formula  space group  system  theory  theoretical HOMO-LUMO energy gap ΔEHL [eV]
CuAu-ordered InGaSb2  P-4m2  neutral Ga vacancy, 32-atom cell  GGA-PBE  0.000